DFT results

[r2SCAN with HSE06 band edges] 4H-silicon carbide, W_Si, site 2a at 0 0 0: (+/0) charge transition level above the VBM = 1.80 eV, (+/0) charge transition level below the CBM = 1.34 eV [lab value: SiC (4H, P63mc): defect level below the conduction band 1.45 eV (for W, deep donor (+/0), approximate optical photoionization threshold, photo-induced absorption threshold)]
[hybrid DFT (HSE06)] ordered Sr₀.₂Ca₀.₈O (No. 12), V_O, site 2c at 0 0 0.5 (remark: further charges may be stable): (2+/+) charge transition level above the VBM = 2.31 eV, (2+/+) charge transition level below the CBM = 2.85 eV, (+/0) charge transition level above the VBM = 3.86 eV, (+/0) charge transition level below the CBM = 1.31 eV
[r2SCAN+rVV10 with HSE06 band edges] hafnium disulfide (No. 194), Ce_Hf: (0/-) charge transition level above the VBM = 1.59 eV, (0/-) charge transition level below the CBM = 0.29 eV
[hybrid DFT (HSE06)] AgBaSeF (No. 129), Hᵢ: (+/-) charge transition level above the VBM = 1.49 eV, (+/-) charge transition level below the CBM = 0.78 eV
[PBE0] sapphire (alumina), Ge_Al–Hf_Al center (remark: some electrons of Ge_Al–Hf_Al(-4) may be the host's own; Ge_Al–Hf_Al(-4) may not be converged; the host may rearrange around Ge_Al–Hf_Al(-4)): (2-/4-) charge transition level above the VBM = 8.47 eV
[DD-RSH-CAM] HTeO₃ (No. 33), V_O, site 4a at 0.15 0.84 0.22: (2+/+) charge transition level above the VBM = 1.39 eV, (2+/+) charge transition level below the CBM = 3.93 eV, (+/0) charge transition level above the VBM = 1.46 eV, (+/0) charge transition level below the CBM = 3.86 eV
[r2SCAN with HSE06 band edges] CaSb₁₀O₁₀S₆ (No. 15), Te_Sb, site 8f at 0.23 0.41 0.13 (remark: The perfect crystal gains by a distortion that a defect or a carrier set off in another calculation, so it is probably unstable at 0 K, and these numbers are for the undistorted form): (+/-) charge transition level above the VBM = 1.16 eV, (+/-) charge transition level below the CBM = 1.34 eV
[r2SCAN+rVV10 with HSE06 band edges] CdMg₂Te₃ (No. 9), Li_Cd (remark: further charges may be stable): (0/-) charge transition level above the VBM = 0.56 eV, (0/-) charge transition level below the CBM = 2.15 eV